First-principles data

clean Ru(0001), N atom (bonded to 2 C, and to Ru of the surface) of intact adsorbed 1,2,4-triazole, coverage 0.99 per nm² | RPBE ΔSCF on r2SCAN+rVV10 geometries (remark: its lab check passed, but had no case like this) | Fermi-referenced N 1s XPS binding energy calibrated to a single measured peak: 398.39 eV
interstitial O near the a-Al2O3/a-InGaZnO4 interface, 3.9 Å into the amorphous InGaZnO4 from interface 1, bonded to 1 Ga + 2 O at charge +2, bonded to 1 Ga + 2 In at charge -2 | HSE06 hybrid DFT (remark: one site in one model; a metastable level; the glass itself may hold the carrier; this method missed its lab check; includes rebonding) | vertical charge transition level above the VBM of amorphous InGaZnO4 (charge -1 → -2): 3.42 eV | reorganisation energy released in charge state -2 after vertical charge transition from -1: 1.69 eV | ΔQ (-1/-2): 12.3 amu^½ Å
amorphous mixed oxide of indium, gallium and zinc in the atomic proportions 1:1:4, O atom (bonded to 2 Ga and 2 Zn; 3.32 Å from the defect) at an O vacancy (charge 0; the missing O was bonded to 1 In, 1 Ga and 2 Zn; nearest metals Ga at 1.6 Å, Zn at 1.7 Å, In at 2.4 Å, Zn at 2.6 Å and Zn at 3.3 Å) | LAK on r2SCAN geometries (remark: such values missed their lab check; a learned potential made the glass) | ¹⁷O NMR quadrupolar coupling parameter C_Q: 4.13 MHz
1,3-dimethylimidazol-2-ylidene adsorbed on diamond(100)-(2×1), with one H on each dimer atom, coverage 0.99 per nm², intact | r2SCAN+rVV10 | adsorbate net charge from Bader analysis: 0.00 e | adsorption-induced vacuum level shift: -0.08 eV
periclase (magnesium monoxide), pair made of substitutional F on the O site and an O vacancy, charge +1 | r2SCAN meta-GGA (remark: such values missed their lab check) | mean initial-state O 1s binding energy shift of 2 atoms at 2.6 Å from the defect centre, relative to the pristine crystal: 0.51 eV | mean initial-state O 1s binding energy shift of 4 atoms at 3.9 Å from the defect centre, relative to the pristine crystal: 0.46 eV | initial-state O 1s core-level shift ΔEB with respect to the perfect crystal for the atom at 4.4 Å from the defect centre: 0.44 eV
carborundum (SiC) (P63mc, No. 186), V_Si at the C-core 30° Shockley partial dislocation on the basal plane, 4H polytype, Burgers vector 1/3⟨1-100⟩, line along ⟨11-20⟩, glide plane (0001), core structure: glide set, with its core atoms paired along the line, one defect per 12.3 Å of line | r2SCAN meta-GGA (remark: this method missed its lab check in Si; a neighbour fills the vacancy at the core or in the bulk) | binding energy to the dislocation (positive = attractive) for a mid-gap Fermi level, charge state 0 at the core and +1 in the bulk: 3.00 eV | binding energy to the dislocation in charge state +1 (positive = attractive): 2.68 eV | binding energy to the dislocation in charge state 0 (positive = attractive): 3.42 eV | binding energy to the dislocation in charge state -1 (positive = attractive): 2.87 eV
ditantalum boride (Ta2B) (I4/mcm, No. 140) | r2SCAN+rVV10//rev-vdW-DF2 (remark: not checked against measurements; has imaginary modes) | ΔfH at T = 298 K within the harmonic approximation: -0.606 eV atom⁻¹
(011) twin interface in monoclinic ZrO2 | HSE06 hybrid DFT (remark: from thin grains and few k-points, so it can be tenths of an eV off; the two grains' band edges are offset, which narrows the gap; may depend on the cell's size) | calculated band gap Eg: 5.02 eV | position of the highest occupied level relative to the bulk valence band edge: 0.04 eV | E_LUL − E_CBM,bulk: 0.22 eV
B-doped 4H-SiC (P6₃mc, 0.781% of Si sites substituted, 3.8×10²⁰ cm⁻³), periodic array of neutral dopants, site beside 4 C (hexagonal), at the undoped r2SCAN lattice, site symmetry 3m, no spin-orbit coupling | LAK on r2SCAN geometries (remark: not checked against measurements; another form is close in energy, and other methods may prefer it) | change in energy with doping of the lowest level arising from valence band edge splitting: -0.153 eV | spectral weight carried by the lowest component of the split valence band maximum: 16 % | doping-induced shift of the second-lowest sublevel of the split valence band edge: 0.084 eV | spectral weight w of the second-lowest-lying state split from the VB edge: 83 %
electron-impact fragmentation of Si(SiH3)Cl3 gas into the cation Si(SiH3)Cl2⁺ and the atomic anion Cl⁻ | B2GP-PLYP-D3(BJ)//ωB97X-D3(BJ) (remark: not checked against measurements) | thermochemical threshold at 0 K: 8.25 eV
wurtzite gallium mononitride, pair made of substitutional Al on the Ga site and interstitial H, charge -1, atom: Ga with 1 H at 1.84 Å and 4 N at 1.97 to 2.03 Å, 1.8 Å from the defect | r2SCAN meta-GGA | QTAIM atomic charge of Ga in the ground state: 1.63 e | Ga Bader charge variation ΔQ with respect to the perfect lattice: 0.02 e
a-HfO2 (6.7 OH/nm²), surface O atom (bonded to 2 H and Hf; donating an H bond to Cl, donating an H bond to O; 0.1 Å below the adsorbate-free surface's top heavy atom) beside reacted Si2Cl6 (split into Cl5Si2 (on O) and Cl (with no bond to the surface)), coverage 0.84 per nm² | HSE06 ΔSCF on r2SCAN+rVV10 geometries (remark: its lab check passed, but had no case like this; one small patch, and a learned potential made the glass; other products may be lower) | BE(O 1s) relative to E_vac of the surface prior to adsorption (single-line experimental calibration): 537.80 eV | O 1s core-level shift with respect to the substrate line: 3.45 eV